Calculated properties

Task: estimate the PBEsol result for wurtzite ZnO (P6_3mc) (-1.6% biaxial strain in the (0001) plane).
Answer: lowest zone-center optical phonon frequency (negative if imaginary) 84.36 cm⁻¹

Q: What does SevenNet-0 (machine-learned potential) give for Nb2OC (Imm2)?
A: The lowest zone-center optical phonon frequency (negative if imaginary) is 114.0 cm⁻¹.

Task: estimate the PBE result for LuSc2N3 (Immm) (+2.4% uniaxial strain along [001], other dimensions held).
Answer: lowest zone-center optical phonon frequency (negative if imaginary) 147.1 cm⁻¹

Task: estimate the SevenNet-0 (machine-learned potential) result for a 2D sheet of SnTe (remark: doubtful).
Answer: lowest zone-center optical phonon frequency (negative if imaginary) 25.08 cm⁻¹